Simulation summary

With an optimally tuned hybrid (PBE-based), we obtain for Ba$_4$Sb$_2$O in I4mm an optimally tuned α$_{SR}$ of 30.4 % and a WF spread Ω for the orbital used to tune the hybrid of 4.71 Å².
With an optimally tuned hybrid (PBE-based), we obtain for chalcopyrite AgAlTe$_2$ an optimally tuned α$_{SR}$ of 34.7 % and a WF spread Ω for the orbital used to tune the hybrid of 3.11 Å².
Calculations on CrVO4-type InPO$_4$ with an optimally tuned hybrid (PBE-based) yield an optimally tuned α$_{SR}$ of 33.9 % and a WF spread Ω for the orbital used to tune the hybrid of 0.89 Å².
Calculations on Ca2YMoO5N in Cmc21 with an optimally tuned hybrid (PBE-based) yield an optimally tuned α$_{SR}$ of 27.1 % and a WF spread Ω for the orbital used to tune the hybrid of 1.19 Å².
With an optimally tuned hybrid (PBE-based), we obtain for CuTh2Nb3O12 in C2/c an optimally tuned α$_{SR}$ of 33.1 % and a WF spread Ω for the orbital used to tune the hybrid of 2.28 Å².
Calculations on LiAg$_2$SbS$_4$ in I$\bar{4}$ with an optimally tuned hybrid (PBE-based) yield an optimally tuned α$_{SR}$ of 28.3 % and a WF spread Ω for the orbital used to tune the hybrid of 1.97 Å².
Calculations on Li$_3$InO$_3$ in R$\bar{3}$ with an optimally tuned hybrid (PBE-based) yield an optimally tuned α$_{SR}$ of 27.3 % and a WF spread Ω for the orbital used to tune the hybrid of 0.99 Å².
With an optimally tuned hybrid (PBE-based), we obtain for BiVO4 in Pbcn an optimally tuned α$_{SR}$ of 18.5 % and a WF spread Ω for the orbital used to tune the hybrid of 1.10 Å².